wurtzite AlN (P63mc), Ge on Al's site next to Li on Al's site, charge 0, spin 1/2, about Cs symmetry, nucleus: N with 3 Al at 1.89 Å and 1 Li at 2.33 Å, with the most spin by r2SCAN on HSE06 geometries (remark: in a test radical the isotropic part was over 25% off the all-electron value) -> isotropic part of the nitrogen-14 hyperfine tensor 40.9 MHz, ¹⁴N anisotropic hyperfine constant b (A∥ = a + 2b) 32.8 MHz